Computed values

AlNi7 (space group I4/mmm, No. 139), (100) surface, film 3.5 angstroms in thickness / r2SCAN / workfunction 4.84 eV
Co8N (space group Fm-3m) / PBEsol / magnetization M 1.22 μB/atom